First-principles data

When KMoCl4 (C2) is calculated with rev-vdW-DF2, the net magnetic moment is 0.00 μB per atom.
We ran r2SCAN on Tl3In3Se2S4 (R-3m) and found that its theoretical band gap is 0.64 eV.
When Ba2AcBiO6 (Fm-3m) is calculated with DD-r2SCANH with spin-orbit coupling, the theoretical band gap is 4.20 eV.
We ran r2SCAN+U on Rb2CuTi2F12 (P-1) and found that its net magnetic moment is 0.00 μB per atom.
We ran r2SCAN on YGeTe (P4/nmm) and found that its volume is 25.6 Å³ per atom.
When WSi2N4 (P63/mmc) is calculated with r2SCAN+rVV10, the density is 6.74 g/cm³, the energy above competing phases is 6 meV/atom and the cohesive energy is 6.48 eV/atom.
We ran r2SCAN on YMnAl (P-62m) and found that its density is 4.40 g/cm³, its cohesive energy is 3.97 eV/atom and its states at Fermi level is 0.301 per eV per atom.
When Na2NiAlO4 (P-1) (double counting: following, kelvin: 600) is calculated with PBEsol+DMFT at 600 K, the magnetic ions' share of the states at the poorer edge of that gap is 46 %.